compound; space group; case; functional; change in net spin moment caused by a single vacancy [μB]
ZrGeO4; I41/a; neutral O vacancy; DFT-r2SCAN; 0.00
magnesium aluminum oxide spinel; No. 227; neutral oxygen vacancy; DFT-PBEsol; 0.00